DFT results

the reaction CH3OH* → CH3* + OH* on Ru(0001) precovered with 2.9 tmm per nm², 1.02 nm² cell, tmm: trimethylenemethane / RPBE//rev-vdW-DF2 (remark: not checked against measurements) / ΔE_r (each adsorbed species calculated separately): 0.78 eV
a-InGaO (In:Ga = 1:2), Ga atom (bonded to 4 O; 3.92 Å from the defect) at an O vacancy holding one H (charge +1; as H on metal; the missing O was bonded to 1 In and 2 Ga; nearest metals Ga at 1.7 Å, In at 2.2 Å, Ga at 2.4 Å, In at 3.2 Å and Ga at 3.6 Å) / r2SCAN meta-GGA (remark: not checked against measurements; a learned potential made the glass; without the cell's charged background, about 0.2 eV higher per unit of positive charge; with the core hole its sign may differ) / Ga 1s binding energy shift without final-state effects, relative to the Ga average in the defect-free film: 0.64 eV / initial-state ΔBE(Ga 1s) vs. the same atom without the defect: 0.10 eV
non-crystalline In–Ga–Zn oxide with [In]:[Ga]:[Zn] = 3:2:1, In atom (bonded to 6 O at 2.12 to 2.26 Å), quenched, defect-free, sample ID 4 / r2SCAN meta-GGA (remark: such values missed their lab check, which had only other elements; a learned potential made the glass) / quadrupole coupling constant C_Q of ¹¹⁵In: 198 MHz / EFG asymmetry parameter η: 0.69
Te-doped 2H-WS₂ (P63/mmc) with 1% of S sites substituted (3.7×10²⁰ cm⁻³), bulk layered compound, periodic impurities in the neutral charge state, lattice vectors from r2SCAN+rVV10 before doping, SOC off / LAK on r2SCAN+rVV10 geometries (remark: the same calculation in HSE06 missed its lab check) / calculated dopant-induced band-gap change ΔE_g between host-derived band edges: -0.016 eV
SiC (carborundum) (P6₃mc), oxygen substituting for silicon at a double Shockley-type stacking fault on (0001), (6,2) in Zhdanov notation,, 4H polytype, Zhdanov notation read toward the Si face, charge state 0, relative to the same defect at the bulk h site / HSE06 on r2SCAN geometries (VASP) (remark: not checked against measurements) / site energy at 0.9 Å from the fault center toward the anion face (cubic stacking): 0.003 eV / segregation energy in a cubic-stacked layer 1.6 Å from the fault centre towards the cation face: 0.003 eV
(100) germanium with a 2×1 dimer reconstruction and every dimer atom singly H-terminated, etch step (*Ge)2(*GeH)Ge(CH3) + HCl(g) → (*Ge)2GeCl(CH3) + *GeH2 (HCl breaking the Ge-Ge dimer bond), supercell cross-section 1.28 nm² / transition-state theory on rev-vdW-DF2//r2SCAN+rVV10 (remark: r2SCAN+rVV10 missed its lab check on barriers) / log₁₀ of the barrier-crossing rate (s⁻¹ per free site) from the gas phase at 25 °C and 1 Torr: -12.6 / log₁₀ of the barrier-crossing rate (s⁻¹ per free site) from the gas phase at 250 °C and 1 Torr: -5.8 / log₁₀ of the barrier-crossing rate (s⁻¹ per free site) from the gas phase at 600 °C and 1 Torr: -2.0 / log base 10 of the per-second reaction rate constant of the adsorbed species at 25 °C: -6.2 / log base 10 of the per-second reaction rate constant of the adsorbed species at 250 °C: 1.6
low-cristobalite SiO₂(101) (single-silanol coverage: 4.9 nm⁻²), band of the bend of OH bonded to Si (the higher in wavenumber of 2 such; one mode per cell) at the reacting site after the step O-HfI3* + NH3 → O-HfI2(NH2)* + HI (earlier: HfI4 binds at O-H and loses I as HI), supercell cross-section 1.6 nm² / DFT (PBEsol) (remark: not checked against measurements; another conformer than in r2SCAN+rVV10; the product may have lower forms) / IR intensity per cell with the field normal to the surface: 12 km/mol
amorphous Nb2O5, reaction Nb-O + H2S → Nb-SH + H-O of one molecule with one Nb-O bond, at one 2.01 Å bond picked as typical, with the attacked Nb bonded to 5 O, and the leaving O to 2 Nb at an angle of 141° to the bond, at the transition state / r2SCAN+rVV10 (remark: a learned potential made the glass; the attacked bond doesn't fully break) / imag. freq. (rest of host fixed): 760 cm^-1 / distance of the departing oxygen atom from the attacked niobium atom: 2.21 Å / r(Nb_attacked–S_molecule): 2.58 Å / d(S_molecule–H_transferred): 1.66 Å / distance d(O–H) between the leaving and transferred atoms: 1.21 Å
ScN (scandium mononitride) (Fm-3m), tensile loading in the [110] direction, uniaxial stress state / r2SCAN meta-GGA (remark: past the first instability in r2SCAN) / volume change at 37.5% tensile strain: 31.3 %
fluorinated rutile GeO2(110), with 5.6 terminal F and 5.6 bridging F per nm², after adsorbing 1.9 HF per nm², removal of one surface atom as H2O(g), 1.07 nm² cell / r2SCAN+rVV10 (remark: not checked against measurements; an upper bound; sensitive to the slab's thickness) / ΔE_removal at the most favorable site found, with any ligands drawn from the surface: 2.19 eV
diffusion of the pair of substitutional Co and a vacancy on Si sites along the (114)[1-10] symmetric tilt grain boundary in C11b MoSi2 / DFT (PBEsol) (remark: not checked against measurements) / barrier height for diffusive migration along [1-10]: 2.05 eV / excess migration barrier over bulk for the easiest direction: 1.48 eV
bare Ir(111) substrate, ordered monolayer of the phosphonic acid C12H24F3O3P (R-PO(OH)2 → RPO3H* + ½ H2, R = 12,12,12-trifluorododecyl), Γ = 3.93 molecules nm⁻², 1/cell / BEEF-vdW on rev-vdW-DF2 geometries (remark: this kind of calculation missed its lab check; such changes were mostly too negative) / coating-induced work function change: -0.92 eV